Simulation summary

PBEsol+D3(BJ) gives Ga2C [P63/mmc] a mean atomic volume of 14 A^3/atom.